Q: What does SCAN give for P on a lattice site (site 2 of 4) in Si (space group P-1) (1 of 32 replaced) (remark: doubtful: it includes the strain energy of another functional's geometry)?
A: The ΔE_sub is 0.59 eV.

Task: estimate the HSE06@PBE result for the (100) surface of NaLiGa2Te4 (space group I-4) (6.8 Å film).
Answer: conduction band minimum below the vacuum level 3.48 eV

Q: What does LDA give for the (010) facet of MoGeSi (space group P2_1/m) (6.8 Å thick layer)?
A: The DOS within ~0.2 eV of E_F is 0.382 states/eV per atom.

Task: estimate the PBEsol+D3 result for CaMgC4 (space group Cm) (remark: doubtful: it includes the strain energy of another functional's geometry).
Answer: enthalpy of formation 0.32 eV atom⁻¹

Q: What does r²SCANh give for Zn2Cd2S3Se (space group Amm2) (remark: doubtful: it includes the strain energy of another functional's geometry)?
A: The ΔH_mix relative to Zn4S3Se (Amm2) and Cd4S3Se (Amm2) is 16.75 meV atom⁻¹.

Task: estimate the LDA result for Se2SiO6 (space group P2_1/c).
Answer: v_t (polycrystal) 2.949 km/s and Debye temperature from elastic constants 420.1 K

Task: estimate the HSE06 result for the (10-10) facet of Ge3Si (space group P6_3mc) (slab thickness 13.7 Å, H-passivated).
Answer: theoretical E_g^dir 1.345 eV

Task: estimate the PBEsol result for a Zr substitutional on Hf (6-fold site) in Hf3Si2 (space group P4/mbm) (8.33% Zr-doped).
Answer: DOS within ~0.4 eV of E_F 0.668 states/eV per atom